Calculated properties

At the r²SCAN level, Ga1 Si1 Sr1 (#194) shows a mean atomic volume of 23.9 A^3/atom.
At the r²SCAN level, Ca2 Ce1 N4 Nb1 (#10) shows a mean atomic volume of 13.8 A^3/atom.